crystal, space group, case, method, remark, result
pristine monoclinic HfO₂(001), -, "surface Hf atom (bonded to 4 O, and to 2 F of the adsorbate; 0.9 Å below the adsorbate-free surface's top heavy atom) beside reacted NF3 (split into N (on O) and 3 × F (on Hf)), surface concentration Γ = 0.95 nm⁻²", r2SCAN ΔSCF on r2SCAN+rVV10 geometries, "its lab check passed, but had no case like this; the surface is metastable, as it has a lower form; other products may be lower; less sure for a transition metal in a compound", core-level Hf 4f7/2 binding-energy shift (relative to the substrate's own line) 0.30 eV; initial-state part of the Hf 4f7/2 shift (relative to the substrate's own line) -0.01 eV; final-state (screening) part of the Hf 4f7/2 shift (relative to the substrate's own line) 0.31 eV
first intermediate of NH₃-assisted hydrolysis of the Ge-Si bond of the SiGe cluster model Ge(OH)₃-SiH₃ in aqueous solution, -, "3 further explicit waters, etchant at 1 mol/L, associative path; at this point: adduct", B3LYP-D4/C-PCM, -, Ge-Si distance (bond to the leaving group) 2.401 Å
third transition state in the aqueous cleavage of the Ga-O bond of Ga(OH)2(H2O)-OSi(OH)3 (a cluster model of a silicate of Ga) by HF with H3O⁺, -, "3 further explicit waters, etchant at 1 mol/L, its parts already together, a path on which the metal first binds the new group; at this point: Ga-O breaks", B3LYP-D4/C-PCM, -, magnitude of the imaginary frequency 64 cm-1
a-In–Ga–Zn–O with cation ratio In:Ga:Zn = 5:1:6, -, "O atom (bonded to 1 In and 2 Ga; 2.87 Å from the defect) at an O vacancy holding one H (charge +1; as H on metal; the missing O was bonded to 2 In and 2 Zn; nearest metals Zn at 2.0 Å, In at 2.1 Å, In at 2.1 Å, Ga at 3.7 Å and Ga at 3.7 Å)", HSE06 on r2SCAN geometries, such values missed their lab check; a learned potential made the glass; includes a lasting rearrangement of the glass, quadrupole coupling C_Q of ¹⁷O 4.55 MHz
O_i near the a-La₂O₃/a-SiO₂ interface, -, "in a-La₂O₃, 4.4 Å from interface 1, bonded to 2 La + 1 Si for q = +2 and 2 La + 1 Si for q = -2", DFT (r2SCAN), one site in one model; includes a wider rearrangement of the stack; the defect moves or rebonds away from this site; not converged with the cell's size; its depth differs with its charge; the same calculation in HSE06 missed its lab check, effective correlation energy U (charge +1) -0.84 eV; effective correlation energy U (charge 0) 1.49 eV
CH₃CH₂I(ads) → CH₃CHI(ads) + H(ads) on Ru(0001) at a C₂H₅ precoverage of 4.9 nm⁻², -, 1.02 nm² surface supercell, harmonic transition-state theory on rev-vdW-DF2, "this method missed its lab check on clean surfaces' barriers; the layer has a lower arrangement that the search missed; the barrier may be too high, as the path starts above the reactants' lowest state; the layer rearranges into a higher form than its reference, and a lower one may exist; the search may have missed a lower arrangement of the layer; may be too fast, as any rise to the separated fragments isn't counted; a reactant or product has no intact minimum", "log10 of the forward rate constant in s⁻¹ (200 °C) -2.0; log10 of the forward rate constant in s⁻¹ (300 °C) 0.5; log10 of the forward rate constant in s⁻¹ (400 °C) 2.2; log10 of the reaction probability per collision from the gas (300 °C, if the layer doesn't block it) -8.9"
hydrogen interstitial (H_i) in the vicinity of the monolayer WSe₂/a-HfO₂ interface, -, "z = 5.6 Å into a-HfO₂ (z = 0 at interface 2), nearest bonded atoms 1 O at q = +1 and 3 Hf at q = -1", HSE06+D3(BJ), one site in one model; one charge is only metastable; this method missed its lab check, transition level above valence band of amorphous HfO2 (0/-1) 2.06 eV; transition level below conduction band of amorphous HfO2 (0/-1) 3.50 eV
dissociation of adsorbed SiH₃CH₃ into adsorbed SiH₂CH₃ and H on CO-precovered Ni/Si-terminated NiSi(111) (8.6 CO/nm²), -, 1.16 nm² surface supercell, harmonic transition-state theory on rev-vdW-DF2, "this method missed its lab check on clean surfaces' barriers; the surface itself rearranges; the layer rearranges into a higher form than its reference, and a lower one may exist", "log10 of the backward rate constant in s⁻¹ (300 °C, per site at unit coverages) 2.7"
monoclinic zirconia, P2₁/c, "substitutional Co impurity at the Zr site, charge -1, spin 2, about C1 symmetry, nucleus: Zr with 7 O at 2.05 to 2.29 Å, 3.82 Å from the atom with the most spin", r2SCAN on HSE06 geometries, hardly checked against measurements for such a metal; the isotropic part lacks core polarization; in a test radical the isotropic part was over 25% off the all-electron value, axial ⁹¹Zr hyperfine coupling b (A∥ = a + 2b) -0.74 MHz
bixbyite In2O3, Ia-3, "Mo on In's site next to Si on In's site, charge +2, spin 1, on the In site with 6 O at a mean 2.19 Å and the In site with 6 O at a mean 2.19 Å, about C1 symmetry, nucleus: In with 6 O at 2.12 to 2.33 Å, 3.4 Å from the atom with the most spin", r2SCAN on HSE06 geometries, "rough, as it's sensitive to the k-mesh; the isotropic part lacks core polarization", isotropic ¹¹⁵In hyperfine coupling a 48.8 MHz; axial ¹¹⁵In hyperfine coupling b (A∥ = a + 2b) 0.91 MHz
the aqueous oxidation of the Ge-H bond of GeH2(SiH3)-H (a cluster model of SiGe) by ClO⁻, -, "3 further explicit waters, etchant at 1 mol/L, one-step oxidation", ωB97M-V/C-PCM//B3LYP-D4, this method missed its lab check, "Gibbs energy of the reactant complex relative to the separated reactants (25 °C) 40.3 kJ/mol; Gibbs energy of the transition state relative to the separated reactants (Ge-O forms, H-O forms, Ge-H breaks and O-Cl breaks, 25 °C) 134.1 kJ/mol; Gibbs energy of the product complex relative to the separated reactants (25 °C) -314.4 kJ/mol"
CHCHCHCHC* fragmentation step giving CHCHCHC* + CH* on an Pt(111) slab, -, -, rev-vdW-DF2, not checked against measurements, reaction energy (each species adsorbed separately) 0.06 eV
AlCpCl adsorbed on Al/Cu-terminated θ-CuAl2(101), -, -, optB88-vdW//rev-vdW-DF2, the same calculation in rev-vdW-DF2 missed its lab check, "formation energy (against Al(s), CH4(g), HCl(g) and H2(g)) 3.37 eV"
wurtzite aluminum nitride, -, "complex formed by a substitutional Y impurity at the Al site and a substitutional Hf impurity at the Al site, charge -1, spin 1, about Cs symmetry, nucleus: Al with 4 N at 1.88 to 1.90 Å, 5.44 Å from the atom with the most spin, mean of 2 alike", hybrid DFT (HSE06), -, quadrupole coupling eQVzz/h of ²⁷Al 1.96 MHz; field-gradient asymmetry η 0.37; net spin on the atom (in its Voronoi cell) 0.004 electrons; net s spin on the atom (in its PAW sphere) 0.002 electrons; net p spin on the atom (in its PAW sphere) 0.002 electrons
α-cristobalite SiO2(101) with 4.9 single silanols per nm², -, "Fe atom (in CHFeO2; bonded to 2 O, and to 2 O of the surface) of the adsorbed product of the step O-Fe(C5H5)* + HCOOH → O-Fe(O2CH)* + CpH (earlier: FeCp2 binds at O-H and loses Cp as CpH), coverage 0.61 per nm²", r2SCAN ΔSCF on r2SCAN+rVV10 geometries, "not checked against measurements; the product may have lower forms; less sure, as electrons probably drifted into a level that the hole pulls down; about the mean of a spin-split line; functionals disagree widely; less sure for a transition metal in a compound", core-level Fe 2p3/2 binding-energy shift (relative to Fe bonded to 10 C in gaseous FeCp2) 2.60 eV; final-state (screening) part of the Fe 2p3/2 shift (relative to Fe bonded to 10 C in gaseous FeCp2) 1.11 eV
amorphous Al₂O₃ bearing 7.2 OH groups per square nanometer, -, "C atom (in C2H6In; bonded to 3 H and In; C-In 2.15 Å) of the adsorbed product of the step O-H* + InMe3 → O-InMe2* + CH4, surface concentration Γ = 0.90 nm⁻²", r2SCAN on r2SCAN+rVV10 geometries, "one small patch, and a learned potential made the glass; the surface is metastable, as it has a lower form; the product may have lower forms", "Bader charge of C (ground state) -0.38 e; Bader charge of C (with the core hole, counting its charge) -1.23 e; adsorbate's gain of Bader electrons with the core hole (which overstates the charge transfer) 0.15"
cubic gallium arsenide, -, "Ga on the As site, net magnetization 1 μB (q = -1), 0 μB (q = -2)", DFT (r2SCAN), this method missed its lab check, transition level above valence band (-1/-2) 0.56 eV; transition level below conduction band (-1/-2) 0.40 eV
HfSiO4, I41/amd, "Al on Si's site next to F on O's site, charge +1, spin 1/2, about C1 symmetry, nucleus: Hf with 8 O at 2.05 to 2.29 Å, 2.2 Å from the atom with the most spin", r2SCAN on HSE06 geometries, -, net spin on the atom (in its Voronoi cell) -0.011 electrons
argutite (germanium dioxide), -, "substitutional Ag impurity at the Ge site, charge 0, spin 1/2, about D2h symmetry", DD-PBE0 on HSE06 geometries, -, net spin on all the Ag atoms 0.41 electrons; net spin on all the Ge atoms 0.01 electrons; net spin on all the O atoms 0.58 electrons
gaseous Mo(CH3O)2Cl3, -, -, ωB97M-V//ωB97X-D3(BJ), -, ground-state spin multiplicity 2
Ta₂N (ditantalum nitride), P3̄1m, "He interstitial, alternative low-energy configuration, He coordinated to 4 Ta and 3 N, 1.44 Å from the closest Ta site of the defect-free lattice", DFT (r2SCAN), -, shortest He-Ta distance 1.85 Å; shortest He-N distance 2.23 Å
gas-phase silylation TaCp(CO)4 + SiH4 → Ta(SiH3)(CO)4 + CpH, -, -, ωB97X-D3(BJ), -, Ta-C distance (reacting bond in the first reactant) 2.39 Å; Ta-C Mayer bond order (reacting bond in the first reactant) 1.89; Hirshfeld charge on the Ta in the first reactant 0.17 e; H-Si distance (reacting bond in the second reactant) 1.48 Å; H-Si Mayer bond order (reacting bond in the second reactant) 0.96
GaN (gallium nitride), F4̄3m, [100] tensile deformation with full transverse and shear relaxation, DFT (r2SCAN), -, "transverse strain (along [010], at 1% tensile strain) -0.3 %; transverse strain (along [010], at 2.5% tensile strain) -0.8 %; transverse strain (along [010], at 5% tensile strain) -1.6 %; transverse strain (along [010], at 7.5% tensile strain) -2.3 %; transverse strain (along [010], at 10% tensile strain) -3.0 %; transverse strain (along [010], at 12.5% tensile strain) -3.5 %"
OH⁻-mediated Ge–O bond cleavage in the GeF₃-OSi(OH)₃ cluster model of germanium silicate in aqueous solution, -, "with 3 extra explicit water molecules and 1 M etchant, via an associative route", r2SCAN-D4/SMD//B3LYP-D4, "this method missed its lab check; no saddle was found, so a constrained structure stands in for it", "Gibbs energy of the first transition state relative to the separated reactants (Ge-O forms, 25 °C) -25.8 kJ/mol"
bare Rh(111), -, "band of the symmetric C-H stretch of CH3 bonded to Al and Rh (one mode per cell) at the reacting site after the step AlMe3 → AlMe2* + Me*, 1.0 nm² cell", DFT (PBEsol), the product may have lower forms, mean length of the stretching bonds 1.111 Å
O vacancy with added H and OH near the interface of SiO2 on Si(001) (model 3), -, at a depth of 1.8 Å in amorphous SiO₂ from interface 1, hybrid DFT (HSE06), one site in one model; shallow levels aren't counted; a lower structure may be missing; its depth differs with its charge, stable charge across the gap of Si 0.00 e
chlorine interstitial (Cl_i) in amorphous In-Zn oxide with In:Zn = 5:1, -, "charge -1, as a chloride ion, with Cl bonded to In at 2.65 Å, In at 2.74 Å, In at 2.82 Å, In at 2.93 Å", DFT (r2SCAN), a learned potential made the glass, "highest harmonic wavenumber of the defect's atoms, with the host held 225 cm-1; Bader charge of that Cl -0.68 e"
SiMe4 adsorbed on bare In0.5Ga0.5As(110), -, "coverage 0.69 per nm², intact", rev-vdW-DF2//r2SCAN+rVV10, the same calculation in r2SCAN+rVV10 missed its lab check; the alloy is an ordered stand-in, adsorption energy (negative if bound) -0.40 eV
[AsO₂(C₂O₄)]3− in water, -, "trigonal pyramidal, singlet, ligand bound by 1 carboxyl O; ligand, in any protonation state: oxalate", B3LYP-D4/C-PCM with no outer waters, -, zero-point energy 76.5 kJ/mol; coordination number of As 3
a-In–Ga–Zn–O with cation ratio In:Ga:Zn = 2:3:1, -, "Ga atom (bonded to 5 O; 3.83 Å from the defect) at an O vacancy with one H 2.5 Å away (charge -1; as H on metal; the missing O was bonded to 2 Ga and 1 Zn; the metals nearest to the vacant site are Ga at 1.4 Å, Zn at 1.6 Å, Ga at 2.9 Å, Ga at 3.4 Å and Zn at 3.4 Å)", DFT (r2SCAN), "not checked against measurements; a learned potential made the glass; metals trap two of the electrons, and in HSE06 such forms are almost never as stable as charge +1; without the cell's charged background, about 0.2 eV higher per unit of positive charge; with the core hole its sign may differ", initial-state Ga 1s binding-energy shift (relative to its element's mean in the defect-free film) -0.66 eV; initial-state Ga 1s binding-energy shift (relative to the same atom without the defect) -0.20 eV
"ZrO₂ (orthorhombic, Pca21, polar) with 3.12% of the anions replaced by N and 3.12% by H", -, "zero stress, Zr₃₂O₆₀N₂H₂ supercell, homogeneous polarization switching via the tetragonal phase", r2SCAN+rVV10, -, volume per cation site (at the transition state) 33.93 Å³; calculated band gap (at the transition state) 4.05 eV
net reaction WOCl₄ (gas) + 2 H₂O (gas) ⟶ W (solid) + 3/2 O₂ (gas) + 4 HCl (gas), -, -, RPBE//rev-vdW-DF2, "this method missed its lab check, putting depositions too far uphill", electronic reaction energy 8.30 eV; reaction free energy with each gas at 1 bar (200 °C) 6.35 eV; reaction free energy with each gas at 1 bar (300 °C) 6.02 eV; reaction free energy with each gas at 1 bar (400 °C) 5.69 eV